Simulation summary

| crystal | case | method | remark | removal energy at the easiest site found, with any ligands taken from the surface [eV] |
|---|---|---|---|---|
| silicon (111) surface, fully hydrogen-terminated with one H per top Si atom, after adsorbing 1.7 HCl per nm² | removal of one surface atom as SiH2(g), 1.15 nm² surface cell | r²SCAN+rVV10 | not checked against measurements; a rebuilt layer, which a real surface needn't reach; an upper bound | 4.55 |